According to r2SCAN meta-GGA, the Ge7Si25 (110) surface (P1, no. 1) (terminated by GeSi7 over 8 Si and, on the other side, terminated by Ge4Si4 over Ge2Si6) has a mean surface energy of 1.40 J/m² and a mean tensile surface stress averaged over directions of 1.1 N/m. At the r2SCAN meta-GGA level, a random alloy of Cu3As0.75Sb0.25Se4 (I-42m) shows a volume of 21.7 Å³/atom. According to HSE06 hybrid DFT, a Ho-for-La substitution (HoLa) in double perovskite La2ZnTiO6 (remark: 4f levels left out) has a transition level above valence band (+2/0) of 0.44 eV and a transition level below conduction band (+2/0) of 4.25 eV. According to r2SCAN meta-GGA, the Ti4AlC3 (10-10) surface (P63/mmc, no. 194) (terminated by Al (out of Ti2AlC2) over 2 Ti (out of Ti4C2), 2 C (out of Ti2AlC2), Ti2Al (out of Ti2AlC2), Ti2C2 (out of Ti4C2), Ti2C2 (out of Ti2AlC2) and Ti2AlC2) has a surface energy of 2.15 J/m2. According to r2SCAN with HSE06 band edges, a Ga vacancy (VGa) in AgZn2GaO4 (I-42m, no. 121) (in equilibrium with the host's decomposition products) (remark: further charges may be stable) has a formation energy with Fermi level at valence band top (charge +2) of 2.64 eV, a formation energy with Fermi level at valence band top (charge -1) of 5.08 eV, a formation energy with Fermi level at valence band top (charge -2) of 6.90 eV and a formation energy with Fermi level at valence band top (charge -3) of 9.10 eV. At the HSE06 hybrid DFT level, the Al4Sb3As (210) surface (P-43m, no. 215) (terminated by Al over SbAs, from the bulk band edges) shows an electron affinity of 3.69 eV. According to r2SCAN meta-GGA, the La4Ni3O10 (010) surface (Cmce, no. 64) (terminated by O over La) has a work function of 2.86 eV. At the HSE06 hybrid DFT level, a randomly substituted solid solution of SrScTbS4 (Pnma, no. 62) (remark: 4f levels left out) shows a calculated gap bowing of -0.01 eV.